Simulation summary

According to LAK on r²SCAN geometries, an O atom (bonded to 1 In and 2 Ga; 3.26 Å from the defect) at interstitial H (charge -1; as a hydroxyl; nearest metals Ga at 2.7 Å, Ga at 2.7 Å, In at 2.8 Å, In at 2.8 Å and Ga at 3.2 Å) in amorphous In-Ga-O with In:Ga = 3:1 (remark: such values missed their lab check; a learned potential made the glass; metals trap two of the electrons, and in HSE06 such forms are almost never as stable as charge +1; includes a lasting rearrangement of the glass) has a NQCC C_Q for ¹⁷O of 4.08 MHz. At the hybrid DFT (HSE06) level, the (La(Zr) + La(Zr)) complex in baddeleyite (zirconium dioxide) (charge -1, spin 1/2, about C1 symmetry, nucleus: Zr with 7 O at 2.07 to 2.20 Å, 2.18 Å from the atom with the most spin) (remark: this charge is never the stable one; the sign means little, as η is near 1) shows a ⁹¹Zr quadrupole coupling constant CQ of -28.8 MHz and a η of 0.92. At the DD-RSH-CAM level, the Fe(Al) defect in ordered Ga0.25Al0.75P (#215) (atomically ordered alloy) (remark: this method missed its lab check on levels) shows a zero-phonon line energy E_ZPL for capture of an electron by the defect with charge 0 of 1.28 eV, a Franck–Condon shift for electron capture at charge 0 of 0.15 eV, an avg. phonon energy (e⁻ capture at q = 0) of 45 meV, a lower limit on the Huang–Rhys factor for electron capture by a center of charge 0 of 3.4, a classical electron capture barrier for charge state 0 of 2.10 eV and an Eem (radiative e⁻ capture, initial charge 0) of 1.13 eV. According to hybrid DFT (HSE06), N on O's site in amorphous Ga-Zn oxide (Ga:Zn = 1:2) (mean over 3 sites with 4 Zn around the replaced O) (remark: a learned potential made the glass; not checked against measurements, and a related check on crystals missed; the RPA puts such levels lower in energy) has a (+/-) CTL below the CBM of 1.29 eV. According to HSE06 on r²SCAN geometries, InGaZnO4:Ti (R3m, 25% substitution on the Zn site, [Ti] = 3.1×10²¹ cm⁻³) (Ga and Zn on separate crystal planes, periodically arranged neutral dopants, cell fixed to the undoped r2SCAN one, site point group m, spin-orbit interaction omitted) (remark: not checked against measurements) has a calculated undoped band-gap energy Eg0 of 2.996 eV. At the r²SCAN+rVV10 level, the etch step (*N)Si(OH)3 + H2O(g) → *NH + Si(OH)4(g) (H2O breaking the last Si-N back bond; once the site has reacted with 2 H2O) on amorphous Si3N4 substrate covered with NH2 at 4.3 per nm² and NH at 4.3 per nm² (reaction site: Si, initial bonds to O: 1.62, 1.64 and 1.64 Å, to N: 1.75 Å, bond broken: 1.75 Å, cell area: 1.16 nm²) (remark: not checked against measurements; one patch of a glass that a learned potential made; one site of one small amorphous model; the surface is metastable, as it has a lower form) shows an adsorption energy E_ads before reaction (negative = exothermic) of -0.59 eV. According to LAK on r²SCAN geometries, an O atom (bonded to 3 Ga; 2.78 Å from the defect) at interstitial H (charge -1; as a hydroxyl; nearest metals Ga at 2.4 Å, Ga at 2.5 Å, Ga at 2.7 Å, Ga at 2.7 Å and Ga at 2.8 Å) in Ga2O3 in the amorphous state (remark: such values missed their lab check; a learned potential made the glass; metals trap two of the electrons) has a NQCC C_Q for ¹⁷O of 5.19 MHz. According to RPBE, a Si dangling bond (backed by three Si, a centre of the Pb family) near the interface of SiO2 on strained Si0.75Ge0.25(110), lattice-matched in-plane to Si (0.7 Å into the Si0.75Ge0.25 from interface 2, total charge 0, reaction: Si-H + H2O → Si-OH + H2) (remark: one path at one site in one model; the bonds that change differ from those named; the products have a lower arrangement; not checked against measurements) has a reverse energy barrier of 0.90 eV. At the HSE06 on r²SCAN geometries level, Co interstitial in a-Ga2O3 (in charge state +3, EF = (E_VBM + E_CBM)/2, averaged over the most favourable site per cell) (remark: not checked against measurements; a learned potential made the glass) shows a solution energy (atomic Co reference) of -5.13 eV. According to HSE06 ΔSCF on r²SCAN geometries, the (In(Hf) + Si(Hf)) complex in monoclinic hafnia (charge -1, atom: O with 1 Si at 1.63 Å, 1 Hf at 2.04 Å and 1 In at 2.23 Å, 1.6 Å from the defect) (remark: such values missed their lab check) has a ΔEB(O 1s) relative to the same site in the perfect lattice of 0.59 eV and a ΔEB(O 1s) relative to the perfect-crystal O site average of 0.33 eV. At the r²SCAN ΔSCF level, a Zn atom (with a share of the trapped electrons; neighbours O at 1.87, 2.00 and 2.49 Å; nearest metal Zn at 2.48 Å; 1.58 Å from the defect) at an O vacancy with one H 3.8 Å away (charge -1; as H on metal; the missing O was bonded to 1 In, 1 Ga and 2 Zn; the metals nearest to the vacant site are Zn at 1.6 Å, In at 1.6 Å, Zn at 2.1 Å, Zn at 2.4 Å and Ga at 2.9 Å) in amorphous In-Ga-Zn oxide (In:Ga:Zn = 1:1:4) (remark: not checked against measurements; a learned potential made the glass; it may ionize in a larger cell; metals trap two of the electrons, and in HSE06 such forms are almost never as stable as charge +1; without the cell's charged background, about 0.2 eV higher per unit of positive charge) shows a Zn 2p XPS binding energy shift vs. the mean over Zn atoms in the defect-free film of 0.07 eV. According to PBE0-D4//rev-vdW-DF2, solid-phase Fe(C6H4NS)(C5H5) (Pnma molecular crystal, 4 f.u. per primitive cell) (remark: the same calculation in rev-vdW-DF2 missed its lab check on differences between like compounds; melting and decomposition are ignored; this method overstates metal-organics' vapor pressures, on average over tenfold) has a common logarithm of the equilibrium vapor pressure in Pa at 25 °C of -0.8, a common logarithm of the equilibrium vapor pressure in Pa at 75 °C of 1.6, a common logarithm of the equilibrium vapor pressure in Pa at 125 °C of 3.3, a common logarithm of the equilibrium vapor pressure in Pa at 175 °C of 4.7 and a sublimation point at 1 Torr of 363 K. According to LAK on r²SCAN geometries, an O atom (bonded to 3 In; 2.72 Å from the defect) at interstitial H (charge +1; as a hydroxyl; nearest metals In at 2.4 Å, In at 2.6 Å, In at 2.7 Å, Ga at 2.8 Å and Ga at 2.8 Å) in amorphous In-Ga-Zn oxide (In:Ga:Zn = 4:1:1) (remark: such values missed their lab check; a learned potential made the glass; includes a lasting rearrangement of the glass) has a NQCC C_Q for ¹⁷O of 5.34 MHz. At the r²SCAN ΔSCF on r²SCAN+rVV10 geometries level, a C atom (bonded to H and 2 C; C-C 1.38 to 1.39 Å; one of 2 alike) of intact adsorbed pyridine on Al2O3 (amorphous, bare surface) (adsorbed at an areal density of 0.90/nm²) (remark: one small patch, and a learned potential made the glass; a bond of the surface opens; less sure, as electrons probably drifted into a level that the hole pulls down) shows a C 1s core ionization energy (relative to the vacuum level of the surface with no adsorbate, calibrated using one experimental peak) of 292.01 eV. According to TASK on r²SCAN geometries, gallium-doped Zn2SnO4 (P4122) with Ga substituting on 3.12% of Zn sites (7.7×10²⁰ cm⁻³) (neutral dopant in a periodic supercell, site coordinated by 6 O, undoped r2SCAN lattice parameters, site symmetry 2, without SOC) (remark: the same calculation in HSE06 missed its lab check; another form is close in energy, and other methods may prefer it) has an increase in the optical gap ΔEg,opt (undoped host, rigid bands, equal electron density) of 0.881 eV, a m*e,opt of the undoped host in the RBA at matched carrier density of 0.416 m_e and an unscreened intraband plasma energy ħω_p of the dopant-free host with the Fermi level rigidly shifted to the same electron density of 1.60 eV. At the LAK on r²SCAN geometries level, an O atom (bonded to 3 Ga; 3.35 Å from the defect) at interstitial H (charge -1; as a hydroxyl; nearest metals Zn at 2.3 Å, Zn at 2.4 Å, Ga at 2.6 Å, Zn at 2.8 Å and Ga at 3.1 Å) in amorphous In-Ga-Zn-O (In:Ga:Zn = 1:2:1) (remark: such values missed their lab check; a learned potential made the glass; metals trap two of the electrons, and in HSE06 such forms are almost never as stable as charge +1) shows a NQCC C_Q for ¹⁷O of 5.38 MHz.